Calculated properties

In5PAs4 [#8], neutral In monovacancy (V_In) (site 4 of 5), periodic cell with 30 atoms / r²SCAN (remark: doubtful: the moment doesn't fit the electron count, so bands are partly filled on this k-mesh) / net spin moment of the cell 1.222 μB / largest spin moment on one atom 0.169 μB
Ga3AsSb2 [#156], Zn at the Ga position (Zn_Ga) (next to 3 As and 1 Sb), 1 of 12 replaced / r²SCAN / density of states within about 0.4 eV of the Fermi level 0.134 states/eV per atom
Cu3Al (010) [#11], slab thickness = 4.0 Å / GGA-PBEsol / surface energy 1.78 J/m2
Zr2CSe [#166], Pb at the Zr position (Pb_Zr), 1 of 14 replaced / GGA-PBEsol / substitution energy 4.74 eV
ScInO3 [R3c] / GGA-PBE / lattice constant a 5.467 Å / lattice constant c 14.64 Å / density 5.463 g/cm³ / mean distance to the nearest neighbour 2.095 Å / mean distance from Sc to its 6 nearest neighbours 2.152 Å
rock salt lead monosulfide, Cl at the S position (Cl_S), 1 of 16 replaced / SevenNet-0 (machine-learned potential) / substitution energy -0.82 eV
RhCo (11-20) [#166], slab thickness = 7.8 Å / GGA-PBE (remark: doubtful: it includes the strain energy of another functional's geometry) / surface energy 2.22 J/m2
InGaNAs (11-20) [#156], slab thickness = 5.6 Å / PET-OMat-S (machine-learned potential) / surface energy 0.56 J/m2